amorphous InGaZnO₄ surface model (OH coverage = 6.9 nm⁻²), band of the Ga-O stretch of OH bonded to Ga and Mo (one mode per cell) at the reacting site before the step O-H* + O-MoO2Cl* → (O)2MoO2* + HCl (earlier: MoO2Cl2 binds at O-H and loses Cl as HCl), cell area 1.2 nm² by GGA-PBEsol (remark: one small patch, and a learned potential made the glass) -> mean length of the stretching bonds 1.856 Å
α-cristobalite SiO2(101) with 4.9 single silanols per nm², band of the O-H stretch of weakly hydrogen-bonded OH bonded to Si (the higher in wavenumber of 2 such; 2 modes per cell) at the reacting site before the step O-SiMe3* + AlCl3 → O-AlCl2* + SiMe3Cl (earlier: SiMe3(NMe2) binds at O-H and loses NMe2 as HNMe2), 1.6 nm² cell by rev-vdW-DF2 -> mean length of the stretching bonds 0.977 Å
(0001)-oriented β-Si₃N₄ with 6.0 NH₂ and 6.0 NH surface species per nm², band of the antisymmetric C-H stretch of CH3 bonded to O (4 modes per cell) at the reacting site after the step N-H* + SiPh(OMe)3 → N-SiPh(OMe)2* + MeOH, cell area 1.5 nm² by GGA-PBEsol (remark: the product may have lower forms) -> mean length of the stretching bonds 1.106 Å